DFT results

According to DFT-r2SCAN, orthorhombic CoNi6Pt5 intermetallic (space group Immm, orthorhombic) has a bulk resistivity times mean free path along the axis where the product is largest of 7.95 ×10⁻¹⁶ Ω m² and a current spin polarisation P of 36 %.
According to DFT-r2SCAN, orthorhombic MoGaAl4 intermetallic (space group Cmc21, orthorhombic) has a bulk resistivity times mean free path along the axis where the product is largest of 23.7 ×10⁻¹⁶ Ω m².